Computed values

1. Ga₃CuAs₂Te₂ (space group P-4m2): DFT-HSE06 κL along a at 300 K (HSE06, BTE) 13.80 W/m-K, bb component of the lattice thermal conductivity tensor at 300 K (BTE with HSE06 force constants) 13.80 W/m-K, c-axis lattice thermal conductivity at 300 K from the Boltzmann transport equation with HSE06 7.44 W/m-K, thermal-conductivity-weighted median phonon mean free path at 300 K from HSE06 BTE calculations 90.2 nm, average lattice thermal conductivity without isotope scattering at 300 K from the Boltzmann transport equation using HSE06 11.97 W/m-K, four-phonon scattering fraction for heat-carrying phonons at 300 K (BTE, HSE06) 12.7 %
2. CaPr₂Cu₄P₄ (calcium praseodymium copper phosphide) (space group P-3m1): DFT-r2SCAN volumetric mass density 5.67 g cm⁻³, ΔE vs. competing phases 13 meV per atom, D(EF) 0.08 per eV per atom